First-principles data

crystal	symmetry	case	method	net moment [μB/atom]
Fe4 Si2 Zr1	P42/mnm	(100) facet, 10.3 Å slab	DFT-LDA	0.6